Computed values

TaWMo$_2$P$_4$ in Amm2, no. 38 by PBE → electronic density of states near the Fermi level (within about 0.4 eV) 0.451 states/eV per atom
YRu$_3$Si$_2$ in P6/mmm, no. 191 by PBE → electronic density of states near the Fermi level (within about 0.4 eV) 0.811 states/eV per atom
Co$_2$PtCu$_2$Al$_5$ in P4mm, no. 99, neutral vacancy on the Co sublattice (site 2 of 2), 40 atoms per supercell by PBEsol → electronic density of states near the Fermi level (within about 0.4 eV) 0.386 states/eV per atom, spin polarization P close to the Fermi level 0.66 %, net magnetic moment of the simulation cell (spin only) 2.662 Bohr magnetons, maximum local spin moment 0.477 Bohr magnetons
W$_2$MoSi$_6$ in C2/m, no. 12, neutral vacancy on the Si sublattice (next to 3 Mo, 5 Si and 2 W), 27 atoms per supercell by r2SCAN → electronic density of states near the Fermi level (within about 0.4 eV) 0.337 states/eV per atom
In in Im$\bar{3}$m, no. 229 by PW91 → electronic density of states near the Fermi level (within about 0.4 eV) 0.473 states/eV per atom
Al$_2$CoNi in P4/mmm, no. 123 by PBEsol → electronic density of states near the Fermi level (within about 0.4 eV) 0.551 states/eV per atom
TaMoN$_2$ in P$\bar{3}$m1, no. 164, neutral vacancy on the Mo sublattice, 36 atoms per supercell by PBEsol → electronic density of states near the Fermi level (within about 0.4 eV) 0.331 states/eV per atom
ScTaInC in P63mc, neutral Sc vacancy, under +0.8% of biaxial strain in the (0001) plane, 32-atom cell by PBE → electronic density of states near the Fermi level (within about 0.4 eV) 0.424 states/eV per atom
Be$_2$GaTi$_3$ in P$\bar{3}$m1, no. 164, neutral Ga-on-Be antisite, 36 atoms per supercell by r2SCAN → electronic density of states near the Fermi level (within about 0.4 eV) 0.661 states/eV per atom
WMoN$_2$ in P6$_3$/mmc, no. 194, Cl substituting for N, substituted fraction x = 1/16 by r²SCAN+SOC → electronic density of states near the Fermi level (within about 0.4 eV) 0.439 states/eV per atom
BaSr in Pm$\bar{3}$m, no. 221 by r2SCAN → electronic density of states near the Fermi level (within about 0.4 eV) 1.494 states/eV per atom, Hill-averaged shear modulus G$_H$ 5.21 GPa, Hill Young's modulus E$_H$ 13.20 GPa, ΔE$_{mix}$ vs. Im$\bar{3}$m Ba and Im$\bar{3}$m Sr 4.614 meV atom⁻¹, Poisson's ratio (Voigt–Reuss–Hill average) 0.266
IrAl$_3$ in P6$_3$/mmc, no. 194 by PBE → electronic density of states near the Fermi level (within about 0.4 eV) 0.228 states/eV per atom